DFT results

PdTa2Se5 (Cmcm), sheet, 1 layer
functional: PBE+D3(BJ)
theoretical band gap: 0.0 eV

Bi2Br3I3 (Cm), sheet, 2 layers
functional: LDA
theoretical band gap: 2.3 eV

Bi<sub>2</sub>S<sub>3</sub>Sb<sub>2</sub>Te<sub>3</sub>(010) (Cm, monoclinic), 4.1 Å thick
functional: HSE
theoretical band gap: 2.1 eV

wurtzite AlN (P63mc), (10-10) surface, 10.8 Å film
functional: rSCAN
theoretical band gap: 3.1 eV
experimental value: bulk AlN (adamantine, P63mc): band gap = 6.2 eV (300 K)